{"compound": "Ag-Cu-Al compound AgCuAl", "space_group": "P3m1, No. 156", "method": "DFT-PBEsol", "elastic tensor component C13 [GPa]": 78.61, "elastic tensor component C33 [GPa]": 217.0, "elastic tensor component C44 [GPa]": 36.34, "Poisson's ratio from the Hill-averaged bulk and shear moduli": 0.352, "speed of sound (longitudinal, polycrystalline) [km/s]": 4.778, "v_t (polycrystal) [km/s]": 2.281}
{"compound": "Al2InP2As", "space_group": "P3m1, No. 156", "method": "DFT-PBEsol", "elastic tensor component C13 [GPa]": 41.38, "elastic tensor component C33 [GPa]": 143.9, "elastic tensor component C44 [GPa]": 33.94}